Calculated properties

At the r2SCAN level, the (111) InPd4Sc3 surface in Im-3m shows a surface energy σ of 1.33 J/m².